DFT results

r2SCAN+rVV10 run on CoCp(CO)2 adsorbed on bare Rh(111), coverage 1.01 per nm², intact (remark: at best metastable, as a reacted form is lower in r2SCAN+rVV10) finished: shortest bond from adsorbate Co to surface Rh = 2.63 Å, shortest bond from adsorbate C to surface Rh = 1.91 Å, largest change in Co-C bond length on adsorption = 0.242 Å, largest change in C-O bond length on adsorption = 0.029 Å, largest change in C-C bond length on adsorption = -0.014 Å